First-principles data

the Sc-Zr-W-Ru compound Sc2ZrWRu4 (space group R-3m, #166) was studied in LDA, where its G-modulus equals 100 GPa and its elastic modulus equals 260 GPa.
Within r2SCAN, Ti2BO (space group P-6m2, #187) is found to have a G-modulus of 153 GPa and an elastic modulus of 373 GPa.
Bi4Sb3Br21 (space group R-3, #148) was studied in r²SCAN+rVV10, where its G-modulus equals 6 GPa and its elastic modulus equals 15 GPa.
Mg19OsS20 (magnesium osmium sulfide) (space group R-3m, #166) was studied in r²SCAN+rVV10, where its G-modulus equals 58 GPa and its elastic modulus equals 141 GPa.
the Fe-Pd compound Fe3Pd5 (space group Cmmm, #65) was studied in r2SCAN, where its G-modulus equals 66 GPa and its elastic modulus equals 177 GPa.
Within r²SCAN+rVV10, Ba5Sr3Ca8Si8 (space group P4mm) is found to have a G-modulus of 18 GPa and an elastic modulus of 47 GPa.
LiBiSe2 (lithium bismuth selenide) (space group Fd-3m, #227) was studied in r2SCAN, where its G-modulus equals 24 GPa and its elastic modulus equals 59 GPa.
Within r2SCAN, Cu7InAl6O14 (copper indium aluminum oxide) (space group P63/m, #176) is found to have a G-modulus of 78 GPa and an elastic modulus of 204 GPa.
CrZr15O7N17 (space group P1, #1) was studied in r2SCAN, where its G-modulus equals 96 GPa and its elastic modulus equals 247 GPa.
ScGeH3CO3 (space group R-3, #148) was studied in r²SCAN+D4, where its G-modulus equals 18 GPa and its elastic modulus equals 44 GPa.
La4Cu3WO12 (lanthanum copper tungsten oxide) (space group P21/c, #14) was studied in r²SCAN+U, where its G-modulus equals 40 GPa and its elastic modulus equals 108 GPa.
Within r2SCAN, KBa2Mo2ReO12 (space group C2/c, #15) is found to have a G-modulus of 21 GPa and an elastic modulus of 56 GPa.
Within r2SCAN, Sc3Ti6C8 (space group P-31m) is found to have a G-modulus of 135 GPa and an elastic modulus of 329 GPa.
Hf2AlN MAX phase was studied in r2SCAN, where its G-modulus equals 121 GPa and its elastic modulus equals 291 GPa.
FeCo2Pd3 (space group P4/mmm) was studied in r2SCAN, where its G-modulus equals 77 GPa and its elastic modulus equals 203 GPa.
Within r2SCAN, the Y-Pt compound Y7Pt3 (space group P63mc, #186) is found to have a G-modulus of 19 GPa and an elastic modulus of 53 GPa.
Within r2SCAN, NiCo3Ge6Te6 (space group R-3, #148) is found to have a G-modulus of 60 GPa and an elastic modulus of 146 GPa.
Within r2SCAN, Zr7C3Se6 (space group C2/m) is found to have a G-modulus of 74 GPa and an elastic modulus of 182 GPa.
CsBaHO (space group F-43m, #216) was studied in r2SCAN, where its G-modulus equals 14 GPa and its elastic modulus equals 35 GPa.
zinc germanium nitride (space group Pca21, #29) was studied in r2SCAN, where its G-modulus equals 104 GPa and its elastic modulus equals 262 GPa.
Within r2SCAN, Cr4C3N (space group R3m, #160) is found to have a G-modulus of 238 GPa and an elastic modulus of 573 GPa.
Pb12O17 (lead oxide) (space group P2/m, #10) was studied in r2SCAN, where its G-modulus equals 14 GPa and its elastic modulus equals 39 GPa.
Within r2SCAN, LaRhC2 (lanthanum rhodium carbide) (space group P41, #76) is found to have a G-modulus of 57.4 GPa and an elastic modulus of 153 GPa.
La2ThTa2N6 (lanthanum thorium tantalum nitride) (space group I4/mmm, #139) was studied in r2SCAN, where its G-modulus equals 85 GPa and its elastic modulus equals 224 GPa.